GGA-PBEsol run on FeCo6Ge in P-6m2 finished: density of states within about 0.4 eV of the Fermi level = 1.262 states/eV per atom, spin polarisation near the Fermi level = -37.37 %, largest spin moment on one atom = 2.414 μB
GGA-PBEsol run on Mg4In4Sn in I4/mmm finished: density of states within about 0.4 eV of the Fermi level = 0.402 states/eV per atom
r²SCAN run on Sr2PtPd3Ga4 in #115, Si-for-Ga substitution (site 1 of 3), 1/16 substitution finished: density of states within about 0.4 eV of the Fermi level = 0.477 states/eV per atom
r²SCAN run on La2PdSi3 in #69, Ca-for-La substitution (next to 4 Pd and 8 Si), 1/8 substitution finished: density of states within about 0.4 eV of the Fermi level = 0.399 states/eV per atom
HISS run on Zr4CuAs in #124, Pd-for-Cu substitution, 1/4 substitution finished: density of states within about 0.4 eV of the Fermi level = 0.624 states/eV per atom
GGA-PBEsol run on A15 Mo3Al, Bi-for-Mo substitution, 4.17% Bi-doped finished: density of states within about 0.4 eV of the Fermi level = 0.540 states/eV per atom
HSE run on SrPdAs in #194, Cd-for-Pd substitution, 1/8 substitution finished: density of states within about 0.4 eV of the Fermi level = 0.248 states/eV per atom
HSE run on TaMo3S7Te in #156, neutral Mo self-interstitial, calculated in a cell of 36 atoms finished: density of states within about 0.4 eV of the Fermi level = 0.176 states/eV per atom
HSE run on FeMnCo2Ni8 in P-31m finished: density of states within about 0.4 eV of the Fermi level = 0.339 states/eV per atom, spin polarisation near the Fermi level = -36.43 %, largest spin moment on one atom = 3.924 μB
GGA-PBEsol run on PbSi3 in #115 finished: density of states within about 0.4 eV of the Fermi level = 0.092 states/eV per atom
r2SCAN+SOC run on Ta7Ni6 in #166, Nb-for-Ta substitution (15-fold site), 1/28 substitution finished: density of states within about 0.4 eV of the Fermi level = 0.893 states/eV per atom
GGA-PBEsol run on Zr2PdAl3 in #166, Hf-for-Zr substitution, 1/8 substitution finished: density of states within about 0.4 eV of the Fermi level = 0.861 states/eV per atom
HSE run on PdNiAuIn2 in #156, neutral Pd-on-In antisite defect (next to 3 Au and 6 Pd), calculated in a cell of 30 atoms finished: density of states within about 0.4 eV of the Fermi level = 0.369 states/eV per atom
GGA-PBEsol run on PtAu2Sn3 in #167 finished: density of states within about 0.4 eV of the Fermi level = 0.381 states/eV per atom
HISS run on Sc2PtNiZn4 in #38 finished: density of states within about 0.4 eV of the Fermi level = 0.372 states/eV per atom
r2SCAN+SOC run on Zr2TiSn in #123, neutral Ti vacancy, calculated in a cell of 32 atoms finished: density of states within about 0.4 eV of the Fermi level = 1.173 states/eV per atom
HSE12s run on Ga4AsBi3 in #215 finished: density of states within about 0.4 eV of the Fermi level = 0.036 states/eV per atom
HSE run on Sc3AgIn2 in P-3m1, Cd substituting for Ag, 1 in 6 finished: density of states within about 0.4 eV of the Fermi level = 0.531 states/eV per atom
HISS run on ZrTa5Ru6 in #10 finished: density of states within about 0.4 eV of the Fermi level = 0.418 states/eV per atom
r²SCAN run on Mg5In2Ga in #12 finished: density of states within about 0.4 eV of the Fermi level = 0.343 states/eV per atom
GGA-PBEsol run on SrInAlGe2 in #156, Tl-for-Al substitution, 1/9 substitution finished: density of states within about 0.4 eV of the Fermi level = 0.160 states/eV per atom
LDA run on Mg2Au4AgAl in #166, neutral Mg-on-Al antisite defect, calculated in a cell of 32 atoms finished: density of states within about 0.4 eV of the Fermi level = 0.261 states/eV per atom
MGGAC run on Ca2Zn7Ga in #115, Au-for-Zn substitution (site 2 of 5), 7.14% Au-doped finished: density of states within about 0.4 eV of the Fermi level = 0.395 states/eV per atom
vdW-DF2 run on Pd4Zn2SnGe in P4/mmm finished: density of states within about 0.4 eV of the Fermi level = 0.360 states/eV per atom